DFT results

Task: estimate the r2SCAN+rVV10 on rescaled rev-vdW-DF2 geometries result for hydrogen in-diffusion at Cu(111) (H coverage 2.0 × 10¹⁴ cm⁻², on-surface → subsurface (to 2.15 Å depth), lowest-energy site for each).
Answer: Ea (overall, without ZPE) 0.83 eV

Task: estimate the rev-vdW-DF2//r2SCAN+rVV10 result for the reaction O-[C5H13O2Si]* + HfI4 → O-HfI3* + [C5H13O2Si]I at a full inhibitor layer of trimethoxy(propyl)silane (bound by Si(nPr)(OMe)3 + H* → SiC5H13O2* + CH4O; 2.8 per nm²) on a-SiO2 with an OH site density of 4.1 sites/nm² (A = 1.45 nm² per cell) (remark: not checked against measurements; a higher saddle may lie on the way; an unconfirmed saddle; one patch of a glass that a learned potential made; the slab has a lower form).
Answer: transition-state energy relative to the separated reactants 2.72 eV and reaction barrier from the adsorbed state 3.17 eV

Task: estimate the optB88-vdW//r2SCAN+rVV10 result for the reaction Hf(NMe2)4 → C8H23HfN4* + H* (by C-H scission, on the surface's metal atoms; Hf(NMe2)4 = tetrakis(dimethylamido)hafnium) on tungsten (110) surface with an ordered (2×1) oxygen adlayer in three-fold hollows at half-monolayer coverage (A = 1.13 nm² per cell) (remark: r2SCAN+rVV10 missed its lab check on barriers).
Answer: transition-state energy relative to the separated reactants -2.17 eV

Q: What does r2SCAN molecular dynamics give for the recoil ejection of HfF from the surface of amorphous HfO2 with 6.7 OH per nm², then modified (OH replaced by F: 0.8 per nm²) (individual trajectory after a 15.4 eV surface-normal kick toward the vacuum on HfF as a whole, linked to the slab by 6 Hf–O bonds, its Hf located 1.67 Å below the uppermost atom, 1.19 nm² cell at 0 K) (remark: may be off, as the trajectory didn't conserve energy well; the fragment may still share charge with the slab where its flight was stopped; a learned potential made the glass)?
A: The net restoring force F acting on the recoiling HfF at 137.63 fs is 1.25 eV/Å, the net restoring force F acting on the recoiling HfF at 170.62 fs is -1.94 eV/Å, the net restoring force F acting on the recoiling HfF at 200.13 fs is -0.34 eV/Å, the net restoring force F acting on the recoiling HfF at 228.26 fs is 1.44 eV/Å and the net restoring force F acting on the recoiling HfF at 258.12 fs is -0.39 eV/Å.

Q: What does rev-vdW-DF2 give for the surface reaction CNH_ads → CN_ads + H_ads on single-crystal Ru(10-11) (remark: not checked against measurements)?
A: The ΔEr (each adsorbed species calculated separately) is -0.28 eV.

Q: What does optB86b-vdW give for a vertical heterostructure of one SnS2 monolayer on one polar α-In2Se3-type Ga2S3 monolayer (1×1 on 1×1, polar layer lattice-matched by strain and polarized toward SnS2, contact on its tetrahedral side) (remark: not checked against measurements)?
A: The vacuum-aligned VBM (upper-side vacuum) is -5.734 eV and the E_CBM − E_vac (top side) is -5.379 eV.

Task: estimate the RPBE//rev-vdW-DF2 result for Al(CH3)2 on Mo(110) (remark: the same calculation in rev-vdW-DF2 missed its lab check; some starts fell apart, so it may be short-lived).
Answer: ΔEf (vs. Al(s), CH4(g), H2(g)) 0.57 eV

Task: estimate the r²SCAN result for a Ga atom (bonded to 4 O; 3.65 Å from the defect) at interstitial H (charge +1; as a hydroxyl; nearest metals Ga at 2.4 Å, Zn at 2.5 Å, Zn at 2.6 Å, In at 2.9 Å and Zn at 2.9 Å) in non-crystalline InGaZnO4 formed by cooling at 270 kelvin per picosecond (remark: not checked against measurements; a learned potential made the glass; includes a lasting rearrangement of the glass; without the cell's charged background, about 0.2 eV higher per unit of positive charge; with the core hole its sign may differ).
Answer: Ga 1s binding energy shift without final-state effects, relative to the Ga average in the defect-free film 0.14 eV and initial-state Ga 1s core-level binding energy shift relative to the same atom in the defect-free structure 0.03 eV

Task: estimate the r2SCAN+rVV10 result for atomic Cl adsorbed on GaN(10-10), with one F on each top Ga and one H on each top N (coverage 1.01 per nm²).
Answer: adsorbate charge state from Bader charge analysis (net charge, electron gain negative) -0.05 e, vacuum level shift ΔE_vac due to adsorption 0.02 eV and absolute value of the Hirshfeld magnetic moment on the adsorbate 0.88 μ_B

Q: What does rev-vdW-DF2//r2SCAN+rVV10 give for bis(ethylcyclopentadienyl)ruthenium adsorbed on a full inhibitor layer of acetylacetone (enol) (bound by Hacac + OH* → C5H7O2* + H2O; 3.0 per nm²) on hydroxylated monoclinic ZrO2(-111) facet bearing 4.5 bridging OH groups per square nanometer (A = 1.33 nm² per cell) (remark: not checked against measurements)?
A: The energy of molecular adsorption, with negative values meaning bound is -0.61 eV.

Q: What does r2SCAN + spin-orbit coupling + Boltzmann transport with a constant relaxation time give for barium (Ba) [Cmcm] (r2SCAN-optimized geometry with lattice parameters a < c < b) (remark: the same calculation in r2SCAN missed its lab check on Hall coefficients for a constant mean free path; the structure isn't fully relaxed; the lattice has imaginary phonons at 295 K in one or more functionals)?
A: The 295 K ordinary Hall coeff. (low field, B along a, − for electrons, + for holes) is 4.32 ×10⁻¹⁰ m³/C, the initial slope dρ_H/dB of the ordinary Hall resistivity for B ∥ b at 295 K (negative if electron-like) is 5.57 ×10⁻¹⁰ m³/C, the low-field ordinary Hall coefficient RH at 295 K for B ∥ c is 36.7 ×10⁻¹⁰ m³/C and the ordinary RH at 295 K (low-field limit, directional average, negative if electron-like) is 15.5 ×10⁻¹⁰ m³/C.

Task: estimate the optB88-vdW//rev-vdW-DF2 result for Al(C2H5)2(acac) adsorbed on Al/Ni-terminated NiAl(110) (acac: acetylacetonate) (remark: the same calculation in rev-vdW-DF2 missed its lab check on binding energies).
Answer: adsorption Gibbs free energy ΔG_ads(T, p) at T = 200 °C and p = 10 Pa, harmonic approximation 0.48 eV, adsorption Gibbs free energy ΔG_ads(T, p) at T = 300 °C and p = 10 Pa, harmonic approximation 0.83 eV and adsorption Gibbs free energy ΔG_ads(T, p) at T = 400 °C and p = 10 Pa, harmonic approximation 1.17 eV

Q: What does HSE06 on r2SCAN geometries give for an O atom (bonded to 4 In at 2.10 to 2.44 Å) in amorphous In2O3 (pristine, quenched model 4) (remark: such values missed their lab check; a learned potential made the glass)?
A: The ¹⁷O quadrupole coupling constant (C_Q) is -2.24 MHz.

Task: estimate the HSE result for a Mo atom occupying a Ge lattice site in rutile germanium dioxide [P42/mnm] (most stable geometry for each charge state) (remark: the supercell may bias an open shell's anisotropy; not checked against measurements).
Answer: lowest principal elastic dipole moment at charge 0 (positive sign: defect expands the lattice) 7.3 eV, P2 (q = 0), elastic dipole tensor eigenvalue with P1 ≤ P2 ≤ P3 (positive for expansion) 9.9 eV and highest principal component of the elastic dipole tensor, P_max (charge state 0, positive for expansion of the host) 16.0 eV

Q: What does ωB97X-D3(BJ) give for the transition state of the gas-phase oxidative addition Ru(C2H5)Cp(CO) + SiH2Cl2 → RuH(SiHCl2)(C2H5)Cp(CO) (on the S = 0 spin surface)?
A: The absolute frequency of the imaginary mode is 188 cm^-1 and the Hirshfeld fragment charge (first reactant) is 0.04 e.

Task: estimate the r2SCAN+rVV10 result for the reaction Al(C2H5)3* → Al vacancy + Al(C2H5)3(g) at a top Al atom (originally bonded to 2 O and 2 F) on amorphous Al2O3 film surface carrying 7.2 fluorine atoms per nm² (surface area of 1.11 nm² per cell) (remark: not checked against measurements; a state may be metastable; one patch of a glass that a learned potential made; the surface is metastable, as it has a lower form).
Answer: E_des(etch product) 1.56 eV